With transition-state theory on optB88-vdW//r²SCAN+rVV10, we obtain for the reaction O-[C4H12NSi]* + Ru(acac)3 → O-Ru(acac)2* + [C4H12NSi]acac (Ru(acac)3 = tris(acetylacetonato)ruthenium) at a full inhibitor layer of bis(dimethylamino)dimethylsilane (bound by SiMe2(NMe2)2 + H* → SiC4H12N* + C2H7N; 2.1 per nm²) on amorphous SiO₂ with 4.1×10¹⁴ OH/cm² (surface cell area 1.45 nm², p = 10 Pa) (remark: not checked against measurements; a higher saddle may lie on the way; crowded by its periodic images; one patch of a glass that a learned potential made; the slab has a lower form; with estimated vibrations) a log10 of the net rate per site in s⁻¹ at 150 °C, ignoring competing reactions of -36.0, a log10 of the net rate per site in s⁻¹ at 250 °C, ignoring competing reactions of -30.1 and a log10 of the net rate per site in s⁻¹ at 350 °C, ignoring competing reactions of -26.0.